{"formula": "amorphous InGaZnO4 generated with a cooling rate of 270 K/ps", "case": "O atom (bonded to 1 In and 2 Ga; 3.05 Å from the defect) at an O vacancy holding one H (charge -1; as H on metal; the missing O was bonded to 1 In and 2 Ga; nearest metals Ga at 1.7 Å, Ga at 1.8 Å, In at 2.5 Å, Ga at 3.4 Å and Zn at 3.4 Å)", "xc": "LAK on r2SCAN geometries", "remark": "such values missed their lab check; a learned potential made the glass; metals trap two of the electrons, and in HSE06 such forms are almost never as stable as charge +1; includes a lasting rearrangement of the glass", "¹⁷O NMR quadrupolar coupling parameter C_Q [MHz]": 4.91}
{"formula": "diamond cubic Si", "sg": "Fd-3m", "case": "In on Si's site next to interstitial O, charge +1, Cs symmetry, local vibrational mode: the highest of 2, an asymmetric Si-O-Si stretch", "xc": "PBEsol at r2SCAN's lattice", "remark": "the structure may be metastable in r2SCAN", "harmonic mode frequency ω (64-site supercell, Brillouin zone sampled at one point) [cm^-1]": 914}
{"formula": "cubic Al", "sg": "Fm-3m", "case": "freestanding 1.84 nm (111) film, d = 8 ML, current parallel to [10-1], T = 300 K", "xc": "RPBE on rescaled r2SCAN geometries", "remark": "not checked against measurements", "ballistic conductance per unit width G/W [G₀/nm]": 29.5, "ballistic conductance per unit area [×10¹⁵ S/m²]": 1.22, "ballistic G/A as a fraction of the bulk value": 0.844, "relative conductivity σ/σ_bulk (constant-τ approximation, same τ for both)": 0.694}
{"formula": "a-Al2O3 (7.2 OH/nm²)", "case": "reaction Si(nBu)(OH)3 → C4H11O3Si* + H* (by O-H scission; Si(nBu)(OH)3 = butyltrihydroxysilane), 1.11 nm² periodic slab, gas held at 10 Pa", "xc": "transition-state theory on HSE06-D3(BJ)//r2SCAN+rVV10", "remark": "r2SCAN+rVV10 missed its lab check on sticking probabilities; crowded by its periodic images; one patch of a glass that a learned potential made; the product can fall back, so it assumes a further step that takes 1 s; the slab has a lower form", "log₁₀ of the net reaction rate per surface site (s⁻¹) at 150 °C, side reactions ignored": -5.0, "log₁₀ of the net reaction rate per surface site (s⁻¹) at 250 °C, side reactions ignored": -4.0, "log₁₀ of the net reaction rate per surface site (s⁻¹) at 350 °C, side reactions ignored": -4.4, "log₁₀ of the net reaction rate per surface site (s⁻¹) at 450 °C, side reactions ignored": -6.1}
{"formula": "freestanding (101)-oriented tetragonal ZrO2 (P42/nmc) thin film with a thickness of 5 cation layers", "case": "hkl in the 3.6 × 3.6 × 5.2 Å cell setting, 1 H2O/45 Å² adsorbed on each face", "xc": "LDA on r2SCAN+rVV10 geometries", "remark": "not checked against measurements; sensitive to the arrangement of H", "vacuum-level difference ΔE_vac between the two sides (absolute value) [eV]": 0.00}
{"formula": "protonolysis reaction Ga(C2H5)3(g) + HCl(g) → Ga(C2H5)2Cl(g) + C2H6(g)", "xc": "CCSD(T)//ωB97X-D3(BJ)", "remark": "the same calculation in ωB97M-V missed its lab check on activation energies; its basis overbinds saddles with such heavy atoms, so the barrier is probably too low", "enthalpy of the singlet transition state relative to the separated reactants at 298 K [kJ mol⁻¹]": 12.3}
{"formula": "water attack on SiH(OSiH3)2–OSiH3 (molecular model of hydridosilsesquioxane) in the aqueous phase with cleavage of the Si–O bond", "case": "associative route in pure H₂O, 3 explicit waters in addition to the reactants", "xc": "ωB97M-V/C-PCM//B3LYP-D4", "remark": "this method missed its lab check; the change with temperature is unreliable", "log10(k_Eyring/s⁻¹) per bond at 80 °C in pure water": -2.6, "log10(k_Eyring/s⁻¹) per bond at 160 °C in pure water": -1.5}
{"formula": "the gas-phase ligand exchange AlCl3 + SiH(CH3)3 → AlHCl2 + SiCl(CH3)3", "xc": "transition-state theory with Eckart tunneling on ωB97M-V//ωB97X-D3(BJ)", "remark": "not checked against measurements", "log10 of the bimolecular rate constant in cm³/(molecule·s) at 100 °C (high-pressure limit)": -20.2, "log10 of the bimolecular rate constant in cm³/(molecule·s) at 200 °C (high-pressure limit)": -19.0, "log10 of the bimolecular rate constant in cm³/(molecule·s) at 300 °C (high-pressure limit)": -18.2, "log10 of the bimolecular rate constant in cm³/(molecule·s) at 400 °C (high-pressure limit)": -17.6}
{"formula": "lone Ni adatom on a suspended h-BN sheet, one layer thick, with one SW defect", "case": "adatom arriving from the upper side, at its relaxed position, 72-atom periodic layer", "xc": "HSE06+rVV10 on r2SCAN+rVV10 geometries", "remark": "the atom heals the defect", "energy of the highest occupied state referenced to the atom-side vacuum level [eV]": -4.86, "LUMO energy relative to the vacuum level on the atom's side [eV]": -2.27}
{"formula": "Ti substituting for one Nb atom at a depth of 3.3 Å in Si-terminated NbSi2(10-12)", "xc": "r2SCAN+rVV10 on rescaled rev-vdW-DF2 geometries", "remark": "the same calculation in rev-vdW-DF2 missed its lab check on pure metals", "Ti-for-Nb substitution energy vs. solid titanium and niobium [eV]": -0.01, "E_seg (vs. equivalent site 4.1 Å deep, negative when this site is preferred) [eV]": -0.12}
{"formula": "elementary step CHOH* + * → HCO* + H* on Mo3Si(110) with Si termination", "xc": "rev-vdW-DF2", "dTS(O-H), breaking bond [Å]": 1.38, "abs(ν_imag) at the TS, rigid slab [cm^-1]": 1230, "net charge on the adsorbate at the saddle point (Bader partitioning) [e]": -1.34, "ΔE_ZPE‡ for the forward reaction [eV]": -0.20}
{"formula": "Li_i in amorphous InGaZnO4", "case": "Fermi energy at midgap", "xc": "DD-PBE0 on r2SCAN geometries", "remark": "not checked against measurements; a learned potential made the glass", "stable charge state q [e]": 1}